## wurtzite AlN with B on 16.7% of the cation sites, (0001) film at -2% biaxial strain, one quasi-random Al40B8N48 cell, single domain
r²SCAN+rVV10 results
remark: not checked against measurements; linear only in small strains
elastic constant C11: 487 GPa
elastic constant C12: 182 GPa
elastic constant C13: 124 GPa
elastic constant C33: 333 GPa
elastic constant C44: 126 GPa

## wurtzite GaN doped with 8.33% Sc on the cation sites, (0001) layer biaxially strained by +3%, one quasi-random Ga44Sc4N48 structure, one polar domain
r2SCAN results
remark: not checked against measurements
elastic constant C11: 290 GPa
elastic constant C12: 94 GPa
elastic constant C13: 92 GPa
elastic constant C33: 291 GPa
elastic constant C44: 97 GPa

## Pca2_1 Hf0.5Zr0.5O2:Si with 3.12% Si on the cation sublattice and 3.12% uncompensated O vacancies on the O sublattice, stress-free, one Zr16Hf15SiO62 SQS, monodomain, 1 = long axis, 3 = polarization direction with fluorite as the nonpolar reference
r²SCAN+rVV10 results
remark: not checked against measurements
elastic constant C11: 359 GPa
elastic constant C22: 360 GPa
elastic constant C33: 367 GPa
elastic constant C23: 118 GPa
elastic constant C13: 105 GPa
elastic constant C12: 128 GPa

## Mg/W co-substituted Pca2₁ Hf0.5Zr0.5O2 (Mg on 3.12% of cation sites, W on 3.12% of cation sites), stress-free, one Hf15Zr15MgWO64 SQS, monodomain, 1 = long axis, 3 = polarization direction with fluorite as the nonpolar reference
LDA results
remark: not checked against measurements
elastic constant C11: 396 GPa
elastic constant C22: 395 GPa
elastic constant C33: 378 GPa
elastic constant C23: 132 GPa
elastic constant C13: 123 GPa
elastic constant C12: 160 GPa